Calculated properties

## TiSiO4 (titanium orthosilicate) [I-4]
GGA-PBE results
ΔEf: -2.92 eV/atom

## rhombohedral antimony triselenide
r2SCAN+rVV10 results
remark: doubtful: it includes the strain energy of another functional's geometry
ΔEf: -0.27 eV/atom
experiment: Sb2Se3 (orthorhombic, Pnma): formation enthalpy -127.6 kJ/mol (298 K)

## Pb2HfNbO6 [P4/mmm]
SevenNet-0 (machine-learned potential) results
ΔEf: -2.26 eV/atom

## ZrTa2B3 [P-3m1]
MACE-MPA-0 (machine-learned potential) results
ΔEf: -0.58 eV/atom

## OsCo [Pm-3m]
GGA-PBEsol results
ΔEf: 0.40 eV/atom

## SnGe [F-43m]
r²SCAN results
remark: doubtful: it includes the strain energy of another functional's geometry
ΔEf: 0.03 eV/atom

## Al4NAs2Sb [R3m]
MACE-MPA-0 (machine-learned potential) results
ΔEf: -0.31 eV/atom

## PbSi4C5 [P3m1]
r2SCAN+D3(BJ) results
ΔEf: 0.17 eV/atom

## NaCa2Ta3O10 [P4/mmm]
BLYP results
remark: doubtful: it includes the strain energy of another functional's geometry
ΔEf: -3.08 eV/atom

## MoFeB2 [I4_1md]
SevenNet-0 (machine-learned potential) results
ΔEf: -0.48 eV/atom

## FeSbTe4 [P2/m]
LDA results
remark: doubtful: it includes the strain energy of another functional's geometry
ΔEf: -0.02 eV/atom

## ordered Sn0.375Si0.625 [P3m1]
PET-OMat-S (machine-learned potential) results
ΔEf: 0.20 eV/atom

## ReBC [P6_3mc]
PET-OMat-S (machine-learned potential) results
ΔEf: 0.21 eV/atom

## Pb2RuNbO6 [P4/mbm]
GGA-PBE results
ΔEf: -1.59 eV/atom

## Li4Co3NiO8 [R-3m]
LDA results
ΔEf: -1.80 eV/atom

## Ba2ZrSnO6 [P4/mmm]
MS2 results
remark: doubtful: it includes the strain energy of another functional's geometry
ΔEf: -2.98 eV/atom

## Ti4AlC2As [P-6m2]
r²SCAN results
ΔEf: -0.92 eV/atom

## TaAl [P-6m2]
GGA-PBE results
ΔEf: -0.19 eV/atom
experiment: TaAl (phase not stated): formation enthalpy -19.2 kcal/mol (298 K)

## ordered Zr0.5Hf0.5S2 [P-6m2]
r2SCAN+rVV10 results
remark: doubtful: it includes the strain energy of another functional's geometry
ΔEf: -1.64 eV/atom

## Sn4S5TeSe2 [Cm]
MS2 results
remark: doubtful: it includes the strain energy of another functional's geometry
ΔEf: -0.41 eV/atom

## GeSn2N4 [Pm]
GGA-PBEsol results
remark: doubtful: it includes the strain energy of another functional's geometry
ΔEf: 0.07 eV/atom

## ordered InP0.6As0.4 [I-4m2]
PBE+D3 results
remark: doubtful: it includes the strain energy of another functional's geometry
ΔEf: -0.22 eV/atom

## KMgLaH6 [P3m1]
r²SCAN results
ΔEf: -0.44 eV/atom

## Hf2Si2PI [P4mm]
GGA-PBE results
ΔEf: -0.61 eV/atom

## Fe3Ga3N4Cl4 [Imm2]
GGA-PBEsol results
ΔEf: -0.28 eV/atom

## ordered Ta0.75Nb0.25Ru [I4/mmm]
rSCAN results
remark: doubtful: it includes the strain energy of another functional's geometry
ΔEf: -0.32 eV/atom

## BaSc2Si2O8 [P-3c1]
GGA-PBE results
ΔEf: -3.13 eV/atom

## Sc3HfRu8 [R3m]
PET-OMat-S (machine-learned potential) results
ΔEf: -0.34 eV/atom

## AgBr (silver(I) bromide), 2D form
GGA-PBE results
ΔEf: -0.39 eV/atom

## ordered Ga0.2Al0.8N [R3m]
LDA results
ΔEf: -1.57 eV/atom

## KYNb2O6 [P4/mmm]
r²SCAN results
ΔEf: -2.92 eV/atom

## HfN (hafnium mononitride) [F-43m]
GGA-PBEsol results
ΔEf: -1.60 eV/atom
experiment: HfN (B1, Fm-3m): formation enthalpy -88.2 kcal/mol, or -1.91 eV/atom (298 K)